Simulation summary

We ran r2SCAN+rVV10 on K2AgAu (Cmcm, no. 63) and found that its formation energy is -0.13 eV/atom.